Np2N3 in Ia-3, No. 206 by r2SCAN meta-GGA -> magnetic moment per atom 1.00 μB/atom